[r²SCAN] C15 ZrZn2 (space group Fd-3m), (110) facet: work function = 4.21 eV
[r²SCAN] In6 Li1 Zr1 (space group P4/mmm), (101) facet: work function = 4.03 eV
[r²SCAN] C1 S2 Sc4 (space group Cmmm), (201) facet: work function = 2.82 eV
[PBEsol] Sc4 Zn1 (space group C2/m), (111) facet: work function = 3.56 eV
[r²SCAN] Au11 Mn3 (space group C2/m), (11-1) facet: work function = 4.48 eV
[r²SCAN] Fe6 Ge1 V1 (space group R-3m), (10-14) facet: work function = 4.13 eV
[r²SCAN] Fe8Ga2Si (space group C2/m), (31-1) surface: work function = 4.28 eV
[PBEsol] In2 Li1 Ru1 (space group Fm-3m), (110) facet: work function = 4.28 eV
[r²SCAN] B4 Rh8 Zn5 (space group Cmmm), (100) facet: work function = 4.45 eV
[r²SCAN] Nb3 O10 Sr4 (space group I4/mmm), (001) facet: work function = 2.08 eV
[r²SCAN] Zr4CuO2 (space group Cmcm), (010) surface: work function = 3.30 eV
[r2SCAN+rVV10] F6 N1 O2 Pt1 (space group Cmmm), (100) facet: work function = 8.05 eV
[r²SCAN] Ge3 Pt2 (space group Pnma), (410) facet: work function = 4.76 eV
[r²SCAN] C3 Nb2 Zr1 (space group Immm), (103) facet: work function = 3.40 eV
[r²SCAN] Ni1 Si3 Tb2 (space group P6/mmm), (20-21) facet, no spin: work function = 3.80 eV
[r2SCAN+rVV10] Ca1 La2 Sb2 (space group I4/mmm), (114) facet: work function = 3.17 eV
[r²SCAN] anilite Cu7S4, (101) facet: work function = 5.20 eV
[r²SCAN] monoclinic UFeGe (space group P21/m), (11-2) facet: work function = 3.75 eV
[r²SCAN] Al1 Si1 Sr1 (space group P-6m2), (11-22) facet: work function = 3.51 eV
[r²SCAN] Al1 Fe3 Ga1 (space group R-3m), (10-11) facet: work function = 4.35 eV
[PBEsol] N2 V3 (space group Pmn21), (110) facet: work function = 3.72 eV
[r²SCAN] Ca3Ag2Sn3 (space group Cmcm), (021) surface: work function = 2.77 eV
[r²SCAN] Ag2 Sm1 Zn3 (space group P6/mmm), (11-22) facet: work function = 3.96 eV
[PBEsol] tetragonal WB, (105) facet: work function = 5.05 eV
[r²SCAN] Zr4Cu2In5 (space group P2/m), (10-1) surface: work function = 4.47 eV
[r²SCAN] Sc2SbSe (space group Pmmn), (012) surface: work function = 3.07 eV
[r²SCAN] Al1 Ge2 Si1 Y2 (space group Pnma), (103) facet: work function = 3.39 eV
[r²SCAN] Ge1 Ni4 Zn3 (space group I4/mmm), (116) facet, no spin: work function = 4.60 eV
[r²SCAN] C40 TiSi2 (space group P6222), (11-21) surface: work function = 4.12 eV; vs experiment: TiSi2 (Fddd): work function 4 eV (approximate mid-value of reported values)
[r²SCAN] Cu1 Fe2 Ge2 (space group Pnma), (101) facet: work function = 4.80 eV
[r²SCAN] Ag2 Ce1 Si2 (space group I4/mmm), (112) facet: work function = 4.10 eV
[r2SCAN+rVV10] Nb8 Ru1 (space group Fmmm), (012) facet: work function = 3.70 eV